DFT results

rev-vdW-DF2 run on atomic O on CO-precovered Ir(111) (7.8 CO/nm²), A = 1.03 nm² finished: shortest O–Ir bond length between adsorbate and surface = 2.06 Å